alpha-arsenic tritelluride (C2/m, No. 12), hydrogen at an interstitial site
functional: r²SCAN+rVV10
nearest-neighbour H–Te distance, charge state +1: 1.70 angstrom
nearest-neighbour H–As distance, charge state -1: 1.56 angstrom